DFT results

ordered Mg₀.₄Cd₀.₆Se₀.₂S₀.₈ (Cm) | PBEsol | B0: 57 GPa
PtAsTe (Pmn2₁) | PBEsol | B0: 118 GPa
Zr4AlB7 (P-6m2) | PET-OMAD-S (machine-learned potential) | B0: 200 GPa
Ca₂ZrO₄ (Pbam) | PBEsol | B0: 132 GPa
ZrCoSi₂ (R3̄m) | PBEsol | B0: 175 GPa
CaRh3GaGe (P-6m2) | PET-MAD-S 1.6 (machine-learned potential) | B0: 139 GPa
ordered Ga₀.₂In₀.₈As₀.₆Sb₀.₄ (R3m) | PET-OMat-S (machine-learned potential) | B0: 44 GPa
Hg3MgSSe3 (Pm) | PBEsol | B0: 51 GPa
YRhP (P6̄2m) | PBEsol | B0: 156 GPa
WMoRhAg (Pmmm) | PBEsol | B0: 260 GPa
Mo2Ru4CuAl (R-3m) | MACE-MPA-0 (machine-learned potential) | B0: 282 GPa
GaAlS2 (P-6m2) | rVV10 | B0: 36 GPa
RbAu₃Si (R3m) | optB88-vdW | B0: 68 GPa
ordered CdS₀.₂₅Se₀.₅Te₀.₂₅ (R3m) | PBEsol | B0: 50 GPa
BaSr₃AsSbBr₂ (Pm) | PBEsol | B0: 26 GPa
Lu4SnN2S (P-6m2) | PBEsol | B0: 124 GPa
Hf₂NbRu₂Cu (P4mm) | PET-OMat-S (machine-learned potential) | B0: 180 GPa
MgTiCu₄ (Cmmm) | PET-OMAD-S (machine-learned potential) | B0: 119 GPa
ScGaCu₂O₄ (P3̄m1), 1/1 SL | PET-MAD-S 1.6 (machine-learned potential) | B0: 156 GPa
CsNa2Sb (R3m) | MACE-MPA-0 (machine-learned potential) | B0: 11 GPa
BaCuZnGa (R3m) | PBEsol | B0: 50 GPa
Hf₄NiSi (I422) | PBEsol | B0: 139 GPa
CaLaSe₂ (P4/mmm) | PET-OMAD-S (machine-learned potential) | B0: 59 GPa
MgNbCuNi (F4̄3m) | SevenNet-l3i5 (machine-learned potential) | B0: 131 GPa
La₂Pd₃Ge (R3̄m) | PET-OMat-S (machine-learned potential) | B0: 93 GPa
Ta₆CN₅ (R32) | PET-OMat-S (machine-learned potential) | B0: 334 GPa
Al₂S₂Se (Immm) | rev-vdW-DF2 | B0: 66 GPa
CaPtWO₆ (P312) | PBEsol | B0: 107 GPa
Zr2NiIn (P4/mmm) | HSE06 | B0: 117 GPa
Sc₄SiSeS₂ (P2/m) | PET-OMat-S (machine-learned potential) | B0: 84 GPa
ordered NaAl₀.₅Ga₀.₅S₁.₅Te₀.₅ (P1) | MACE-MPA-0 (machine-learned potential) | B0: 30 GPa
Y₂SiGeO₇ (P2₁/m) | MACE-MPA-0 (machine-learned potential) | B0: 103 GPa